DFT results

compound  symmetry  system  theory  remark  result
cubic Y2O3  Ia-3  Sb_Y, at the 8a Wyckoff position, CN = 6 (O), d_avg = 2.28 Å, Δμi = 0 for all exchanged species, referenced to the pure elements  rev-vdW-DF2 with HSE06 band edges  not checked against measurements  formation energy (EF = Eg/2) 6.69 eV; thermodynamically stable charge state at EF = E_VBM + Eg/2 2 e
rock salt AlN with Sc on 45.8% of the cation sites  -  stress-free, one quasi-random Al26Sc22N48 cell  HSE06 on r2SCAN+rVV10 geometries  the same calculation in r2SCAN+rVV10 missed its lab check  relative energy with respect to the wurtzite phase 27.6 meV per formula unit